First-principles data

Compound & Space group & System & Functional & PBEsol energy relative to the mixture of competing phases [meV/atom] \\
\hline
ReTcB$_4$ & Pmmn, No. 59 & compare: mixture & PBEsol against the same mixture & -3 \\
Na$_2$Mn$_3$Cl$_8$ & R$\bar{3}$m, No. 166 & compare: mixture & PBEsol against the same mixture & 3 \\
3R-CuFeO$_2$ & - & compare: mixture & PBEsol against the same mixture & 78 \\
LaOsI & P$\bar{3}$m1, No. 164 & compare: mixture & PBEsol against the same mixture & 75 \\
SmBi$_3$ & Pm$\bar{3}$m, No. 221 & compare: mixture & PBEsol against the same mixture & 25 \\
CaFe$_2$O$_4$ & Fd$\bar{3}$m, No. 227 & compare: mixture & PBEsol against the same mixture & 129 \\
Si$_7$B$_6$O$_{23}$ & Ima2, No. 46 & compare: mixture & PBEsol against the same mixture & 26 \\
Cs4MnS4 & P-1 & compare: mixture & PBEsol against the same mixture & 59 \\
Rb2Sc2SnSe5 & P21/m & compare: mixture & PBEsol against the same mixture & 28 \\
IrTeBr & P6$_3$mc, No. 186 & compare: mixture & PBEsol against the same mixture & 76 \\
CeMgF$_6$ & Fm$\bar{3}$m, No. 225 & compare: mixture & PBEsol against the same mixture & 13 \\
Mg5Ir2Pt & I41/amd & compare: mixture & PBEsol against the same mixture & 45 \\
KNiBr$_3$ & P6$_3$/mmc, No. 194 & compare: mixture & PBEsol against the same mixture & 19 \\
Ti$_6$Nb$_7$Mo$_3$Cu$_2$ & P4mm, No. 99 & compare: mixture & PBEsol against the same mixture & 35 \\
Hf2Pd3 & P4/mmm & compare: mixture & PBEsol against the same mixture & 105 \\
LiRhSiO4 & Imma & compare: mixture & PBEsol against the same mixture & 1 \\
L21 ScNi$_2$Ga & - & compare: mixture & PBEsol against the same mixture & 18 \\
SrCd$_2$Si$_2$ & I4/mmm, No. 139 & compare: mixture & PBEsol against the same mixture & 23 \\